Mn₂Sc₂CSi₂ (I4/mmm), (100) surface plane, 3.8 Å film / hybrid DFT (HSE06) / vacuum work function 3.58 eV
VTi3C3N (R3m), (11-20) surface, 4.5 Å film / DFT-LDA / vacuum work function 4.27 eV
Al₂Pd, (110) film, about 15 Å thick, with Si for the outermost Al / hybrid DFT (HSE06) / vacuum work function 4.88 eV
Ga₂Mo₂Ti (P4/mbm), (100) surface plane, 10.0 Å film / DFT-LDA / vacuum work function 4.57 eV
AlGaPtSc, (110) film, about 12 Å thick (on the ordered crystal's own axes) / DFT (r2SCAN) / vacuum work function 3.36 eV
Sc3Mn2PdGe3 (Amm2), (010) surface, 22.5 Å film / HSE03 (remark: not the ground state; doubtful) / vacuum work function 3.47 eV
Y₆AsN₂S₂ (C2/m), (110) surface plane, 5.3 Å film / DFT (r2SCAN) / vacuum work function 2.98 eV
Ta2Nb2CrN5 (I4mm), (110) surface, 8.6 Å film / DFT (PBEsol) (remark: not the ground state) / vacuum work function 3.16 eV
Fe₂Ti₄As₃, (010) film, about 11 Å thick ({10-10} on the underlying hexagonal axes), with Zr for the outermost Ti / DFT (PBEsol) / vacuum work function 3.69 eV
B19 TiAu (Pmma), (100) surface, 13.8 Å film / DFT (r2SCAN) / vacuum work function 4.26 eV
CuAuCaGe₂ (I4̄m2), (100) surface plane, 6.3 Å film / DFT (r2SCAN) / vacuum work function 4.10 eV
NbSn2 (I4/mmm), (100) surface, 7.3 Å film / DFT (PBEsol) / vacuum work function 4.28 eV
Ba4SiGe (R-3m), (10-10) surface, 9.6 Å film / DFT (PBEsol) / vacuum work function 2.07 eV
RuIr4 (I4/m), (100) surface, 6.0 Å film / hybrid DFT (HSE06) / vacuum work function 5.10 eV
AlGa₂Hf₂ (Fdd2), (100) surface plane, 11.6 Å film / DFT (r2SCAN) / vacuum work function 4.03 eV
Ta5Mo (P-3m1), (10-10) surface, 12.0 Å film / DFT (r2SCAN) / vacuum work function 3.80 eV